Pd8AuIn2 [No. 71] by r2SCAN => lattice constant a 4.237 Å, lattice constant b 7.092 Å, lattice constant c 12.13 Å, density 11.65 g/cm³, mean distance to the nearest neighbour 2.714 Å, shortest distance between two atoms 2.682 Å
TaCu3 [No. 123], Ni incorporated on the Cu sublattice (13-fold site), 1 out of 24 by r2SCAN => lattice constant a 2.834 Å, lattice constant c 6.512 Å, mean distance from the doped site to its 13 nearest neighbours 2.674 Å, change in volume per atom -0.328 %
Ni2HfGe2 [No. 129] by r2SCAN => lattice constant a 3.765 Å, lattice constant c 10.19 Å
Y2Ga2Se [R-3m] by r2SCAN => lattice constant a 4.110 Å, lattice constant c 22.88 Å